First-principles data

Q: What does r2SCAN+rVV10 give for a (110) MgO/BeO superlattice in the rock-salt structure (stress-free Pm phase, 7/1 periodicity in cation planes) (remark: not checked against measurements)?
A: The ECoN(Be) is 3, the maximum Be displacement from the ideal position is 0.87 Å and the maximum O displacement from the ideal position is 0.28 Å.

Task: estimate the r2SCAN+rVV10 result for the reaction SiH3(g) + H* → SiH4(g) (abstraction by a radical) at a surface Si atom at a step's edge on Si(001)-(2×1):H with non-rebonded SB steps (4.73 nm² slab cell) (remark: not checked against measurements; the surface has already gained unpaired spins).
Answer: adsorption energy before reaction (negative if bound) -0.43 eV

Task: estimate the r2SCAN meta-GGA result for an extra Al atom in porous organosilicate glass (SiCOH) with two methyl groups to three Si (charge 0, mean over cells' lowest sites) (remark: not checked against measurements; the glass is a bond-switching model).
Answer: solution energy referenced to bulk Al 2.13 eV and solution energy relative to a free Al atom -1.46 eV

Q: What does ωB97X-D3(BJ) give for the gas-phase reaction HfCpCl3 + HOSiH2OSiH2OH → Hf(OSiH2OSiH2OH)CpCl2 + HCl (second reactant: a molecular model of a pair of neighbouring silanols; surface modeled: silica)?
A: The Mayer bond order of the new H-Cl bond in the second product is 0.99.

Q: What does ωB97M-V/SMD//B3LYP-D4 with no outer waters give for [TeO(HO₂)(OH)₄]⁻ dissolved in water (octahedral, singlet, ligand bound by 1 O, protonated at O; ligand, in any protonation state: peroxide)?
A: The intrinsic atomic orbital (IAO) charge of the Te atom is 2.76 e, the IAO-derived net charge of bound HO₂ is -0.54 e, the average intrinsic atomic orbital (IAO) charge per OH ligand is -0.52 e, the IAO charge on the oxo ligand is -1.15 e and the most positive H atomic charge (IAO) is 0.423 e.

Q: What does rev-vdW-DF2//r2SCAN+rVV10 give for clean p(2×2) Ge(100) with tilted (buckled) surface dimers and adsorbed W(CO)₆ (coverage 0.78 × 10¹⁴ cm⁻², molecular state) (remark: the same calculation in r2SCAN+rVV10 missed its lab check; at best metastable, as a reacted form is lower in r2SCAN+rVV10)?
A: The binding energy to the surface (negative if bound) is -0.41 eV.

Task: estimate the r2SCAN-D4//ωB97X-D3(BJ) result for the gas-phase ion-pair formation e⁻ + Ta(O)Me → TaO⁺ + CH3⁻ + e⁻ (remark: not checked against measurements).
Answer: thermodynamic threshold energy at 0 K 10.63 eV

Q: What does HSE06 hybrid DFT give for a native Hf interstitial (Hfᵢ) in monoclinic hafnia (P2₁/c) (ground-state structure at each charge state q) (remark: not checked against measurements)?
A: The algebraically smallest eigenvalue of Pij, the elastic dipole tensor, in the +2 charge state with EF at the valence-band edge (positive if the crystal expands) is 10.9 eV, the middle principal elastic dipole moment at charge +2, Fermi level at VBM (sign convention: positive expands the crystal) is 24.6 eV and the highest principal component of the elastic dipole tensor, P_max (charge state +2, Fermi level at the valence band maximum, positive for expansion of the host) is 25.6 eV.

Q: What does r2SCAN+rVV10//rev-vdW-DF2 give for aluminum–ligand bond scission Al(N(CH₃)₂)(C₂H₅)* → Al(C₂H₅)* + N(CH₃)₂* on Al/Sc-terminated Al₃Sc(111) (remark: the same calculation in rev-vdW-DF2 missed its lab check; the saddle has no imaginary mode on a rigid slab)?
A: The barrier height from the adsorbed reactant to the transition state is 0.75 eV.

Q: What does unimolecular rate theory on ωB97M-V//PBE0-D3(BJ) give for gaseous MoOBr2 (10 Pa partial pressure, N₂ buffer gas at 100 Pa) (remark: this method missed its lab check on main-group rates)?
A: The log10(k_max / s⁻¹) for total one-step unimolecular decomposition at 100 °C, with k_max an upper bound is -36.3, the log10(k_max / s⁻¹) for total one-step unimolecular decomposition at 200 °C, with k_max an upper bound is -26.0, the log10(k_max / s⁻¹) for total one-step unimolecular decomposition at 300 °C, with k_max an upper bound is -19.4 and the log10(k_max / s⁻¹) for total one-step unimolecular decomposition at 400 °C, with k_max an upper bound is -14.8.

Task: estimate the r2SCAN meta-GGA result for ruthenium (Ru) (P6₃/mmc) (stretched along [0001] with all other stress components relaxed to a constant 4 GPa hydrostatic pressure, stress and strain in excess of their hydrostatic values) (remark: not checked against measurements; approximate; only a few wavevectors were tested).
Answer: ideal strength (true stress, limited by phonon instability) 37.9 GPa and nominal tensile strain at the onset of instability 7.6 %

Task: estimate the r2SCAN meta-GGA result for antipolar orthorhombic (Pbca) ZrO2 with Si on 6.25% of the cation sites and uncompensated vacancies on 1.56% of the O sites (stress-free, one quasi-random Zr30Si2O63 cell) (remark: not checked against measurements).
Answer: smallest of the three pseudocubic lattice parameters 5.037 Å, bpc (apc ≤ bpc ≤ cpc) 5.104 Å and longest pseudocubic lattice parameter 5.248 Å

Q: What does HSE06-D3(BJ)//r2SCAN+rVV10 give for the etch step (*O)3Si(CH3) + HF(g) + NH3(g) → (*O)2SiF(CH3) + *OH + NH3(g) (HF breaking the Si-O back bond, with NH3 as the proton's relay) on a-SiO₂ with 4.1 Si-CH₃ groups/nm² (scission of the 1.66 Å bond at the Si with starting bonds Si-O 1.61, 1.64, 1.66 Å and Si-C 1.84 Å, in-plane cell area 1.45 nm²) (remark: r2SCAN+rVV10 missed its lab check on barriers; may include the release of crowding strain; one patch of a glass that a learned potential made; one site of one small amorphous model)?
A: The activation energy Ea with respect to the adsorbed reactant state is 0.53 eV, the relative TS energy (separated reactants = 0) is -0.68 eV and the reverse barrier from the adsorbed products is 1.65 eV.

Task: estimate the r2SCAN+rVV10 result for Cr(CO)₆ on clean TiN(100) (coverage 0.86 × 10¹⁴ cm⁻², molecular state) (remark: this method missed its lab check).
Answer: binding energy to the surface (negative if bound) -1.76 eV

Q: What does r2SCAN-D4//ωB97X-D3(BJ) give for the MnF₂ + O channel of gas-phase MnOF₂ dissociation (remark: not checked against measurements; the double hybrid and the other functionals disagree)?
A: The energy required to break the bond at T = 0 K is 3.52 eV.

Q: What does r2SCAN+rVV10 give for an orthorhombic (Pca2_1) Hf₀.₅Zr₀.₅O₂(111) ferroelectric capacitor with Ru(0001) electrodes at zero bias (6 cation planes thick, ordered alloy, hcp Ru strained to fit the film, abrupt single-domain model, polarization counted from cubic fluorite, polarized from bottom to top, with one added O atom in the bottom electrode, one per 45 Å², neutral cell, planes counted from the interface that the polarization points away from) (remark: not checked against measurements)?
A: The local density of states at the Fermi energy in cation plane 1 is 0.039 per eV per cation, the local density of states at the Fermi energy in cation plane 2 is 0.0020 per eV per cation, the local density of states at the Fermi energy in cation plane 3 is 0.00011 per eV per cation, the local density of states at the Fermi energy in cation plane 4 is 0.00029 per eV per cation, the local density of states at the Fermi energy in cation plane 5 is 0.0058 per eV per cation and the local density of states at the Fermi energy in cation plane 6 is 0.11 per eV per cation.

Task: estimate the r2SCAN meta-GGA result for the H–H complex (Hᵢ–Hᵢ) in 2H-tungsten disulfide (2H polytype, at the measured lattice, charge 0, C2h symmetry, local vibrational mode: the 2nd highest of 5, mainly a rattling of the whole H2 molecule).
Answer: harmonic wavenumber ν̃ 728 cm-1 and ω_harm (H → D at both defect H sites) 536 cm-1

Q: What does r2SCAN meta-GGA give for wurtzite-type GaN with iron substituted on 25% of the cation sites (no applied stress, one SQS realization with cell contents Ga₃₆Fe₁₂N₄₈) (remark: not checked against measurements; the gap is narrow, which makes responses unsure; an electronic state is unsure)?
A: The piezoelectrically stiffened longitudinal sound velocity along the c axis is 7.85 km/s.

Q: What does r2SCAN + T-matrix and Boltzmann transport give for Sb incorporated on the Ga sublattice (Sb(Ga)) in zinc blende gallium arsenide (q = +1, 1 unpaired spin, defect density 1e20 cm⁻³, without phonon-carrier scattering) (remark: this method missed its lab check on dopants that give free carriers; leaves out scattering by the defect's spin or reorientation)?
A: The average phonon-defect scattering rate at 0.5 THz due to the mass difference only is 0.0064 ns⁻¹, the average phonon-defect scattering rate at 1 THz due to the mass difference only is 0.14 ns⁻¹, the average phonon-defect scattering rate at 1.5 THz due to the mass difference only is 1.6 ns⁻¹, the average phonon-defect scattering rate at 2 THz due to the mass difference only is 16 ns⁻¹, the average phonon-defect scattering rate at 3 THz due to the mass difference only is 11 ns⁻¹ and the average phonon-defect scattering rate at 4 THz due to the mass difference only is 2.5 ns⁻¹.

Q: What does rev-vdW-DF2//r2SCAN+rVV10 give for the reaction Hf(NMe2)4 → Hf(NMe2)3* + NMe2* (Hf(NMe2)4 = tetrakis(dimethylamido)hafnium) at a full inhibitor layer of butanal (bound by butanal → C4H7O* + H*; 3.8 per nm²), less one molecule per cell, on clean C54-TiSi₂(001) (lateral cell area: 1.57 nm²) (remark: not checked against measurements; the inhibitors move aside, over an unknown barrier; the slab has a lower form)?
A: The energy of the adsorbed products relative to the separated reactants is 0.66 eV.

Task: estimate the rev-vdW-DF2 result for SiH2CH3 adsorbed on Si-terminated tetragonal MoSi2(112) precovered with 14.5 F per nm² (1.24 nm² cell) (remark: the surface itself rearranges; the layer has a lower arrangement that the search missed; may include a further rebuilding of the surface).
Answer: net QTAIM charge on the adsorbate 0.39 e, adsorption-induced work function change -0.58 eV and highest harmonic vibrational frequency of the adsorbate 3081 cm-1

Task: estimate the rev-vdW-DF2 result for the reaction C6H6* → cyclo[CCHCHCHCHCH]* + H* on Si-terminated tetragonal WSi2(112) (remark: not checked against measurements).
Answer: reaction energy E_rxn, non-interacting separate adsorbates -0.30 eV

Q: What does r2SCAN with semicore states give for an In atom (bonded to 6 O at 2.03 to 2.58 Å) in amorphous In-Ga-Zn oxide (In:Ga:Zn = 1:2:1) (defect-free, quenched sample 3) (remark: such values missed their lab check, which had only other elements; a learned potential made the glass; the sign means little, as η is near 1)?
A: The ¹¹⁵In quadrupolar coupling constant C_Q is 350 MHz.

Q: What does r2SCAN meta-GGA give for an In atom (bonded to 5 O; to 4 O without the defect; 3.88 Å from the defect) at interstitial H (charge -1; as H on metal; nearest metals In at 1.8 Å, Zn at 1.9 Å, Zn at 1.9 Å, Zn at 2.3 Å and Ga at 3.2 Å) in In-Ga-Zn oxide (amorphous, 2:1:1 metal atomic ratio) (remark: not checked against measurements; a learned potential made the glass; usually not the lowest form at this charge; without the cell's charged background, about 0.2 eV higher per unit of positive charge; with the core hole its sign may differ)?
A: The In 1s binding energy shift without final-state effects, relative to the In average in the defect-free film is -0.18 eV and the In 1s binding energy shift without final-state effects, relative to the same atom in the absence of the defect is -0.09 eV.